First-principles data

* Cu2ZrF8 (No. 97), (101) facet, 4.7 Å film: r²SCAN+D3(BJ)-ATM IP 7.7 eV
* TiSn3S8 (No. 10): r²SCAN+D3(BJ) ΔH_f -0.8 eV per atom
* TiMnFePt (No. 216): DFT-LDA (remark: doubtful: it includes the strain energy of another functional's geometry) ΔH_f -0.3 eV per atom
* Sn5Ge2Si5 (Pm), Bi substituting for Sn (next to 1 Ge and 3 Sn), 1 in 10: r2SCAN meta-GGA substitution energy 0.7 eV
* In6N5As (Cm), neutral H interstitial, 36-atom cell: HSE06 hybrid DFT theoretical energy separation between the highest filled and lowest empty states 0.000 eV
* ZrTi2Pt3Si3 (No. 156), (11-20) facet, 4.2 Å film: r2SCAN meta-GGA average nearest-neighbor distance 2.426 Å, z_max − z_min of the slab's atomic positions 2.508 Å, smallest interatomic separation 2.342 Å
* half-Heusler LiGaSi, (110) facet, 4.1 Å film: r2SCAN meta-GGA average nearest-neighbor distance 2.459 Å, z_max − z_min of the slab's atomic positions 3.043 Å, smallest interatomic separation 2.402 Å
* Ag3Sn (No. 44), (100) facet, 6.3 Å film: DFT-LDA (remark: doubtful: it includes the strain energy of another functional's geometry) surface energy σ 1.0 J m⁻²
* Sr2HfPbO6 (No. 14), (010) facet, 5.9 Å film: HSE06 hybrid DFT theoretical energy band gap 3.3 eV
* Ni3P (No. 63), (001) facet, 16.4 Å film: DFT-LDA vacuum work function 4.5 eV
* Cu6TaVTe8 (P-4m2): MACE-MPA-0 (machine-learned potential) K_0 29 GPa
* Co5PtAl6 (No. 65), neutral Al antisite on the Co site (site 3 of 3), 36-atom cell: DFT (PBEsol) density of electronic states g(E) within roughly 0.4 eV on either side of the Fermi level 0.488 states/eV per atom, spin polarization P close to the Fermi level 16.62 %, net μ_spin per cell 4.526 μ_B, highest spin moment of any atom 0.459 μ_B
* HfTi3Ni3Si5 (Pm): r2SCAN meta-GGA density of electronic states g(E) within roughly 0.4 eV on either side of the Fermi level 0.626 states/eV per atom
* SrPdIn (No. 187), neutral Pd vacancy, 36-atom cell: HSE06 hybrid DFT density of electronic states g(E) within roughly 0.4 eV on either side of the Fermi level 0.540 states/eV per atom
* Hf2MnRh (No. 225), (110) facet, 4.5 Å film: DFT (PBEsol) vacuum work function 4.1 eV
* CoSeBr (No. 59), two-dimensional crystal, 1 layer: rVV10 density of electronic states g(E) within roughly 0.2 eV on either side of the Fermi level 0.349 states/eV per atom, highest spin moment of any atom 0.127 μ_B